DFT results

crystal, symmetry, theory, result
orthorhombic ZrTaGa2, Pnma, r2SCAN meta-GGA, mean Bader charge (Zr) 1.35 e; mean Bader charge (Ta) 0.19 e; mean Bader charge (Ga) -0.77 e
rhombohedral La2MgIrO6, R-3, r2SCAN meta-GGA, quadrupole coupling size (Mg) 2.06 MHz; highest NQR line (Mg) 0.611 MHz; field gradient Vzz (O) 7.85 ×10²¹ V/m²; field gradient's asymmetry (O) 0.36; quadrupole coupling size (O) 4.86 MHz; highest NQR line (O) 1.42 MHz